* MgLa2VO6 (R-3): PBEsol near-Fermi-level density of states (DOS, window half-width ≈ 0.2 eV) 0.457 states/eV per atom, spin polarization near the Fermi level 100 %, largest on-site spin moment 0.789 μB
* TiSnS2Te2 (P3m1), in the ZrSnS2Te2 lattice: LDA+SOC near-Fermi-level density of states (DOS, window half-width ≈ 0.2 eV) 0.292 states/eV per atom